In2MnO5 [Cmc21] by PBE+U → volume 13.5 Å³/atom
YPt2InP [P4/nmm] by DFT-PBEsol → volume 19.1 Å³/atom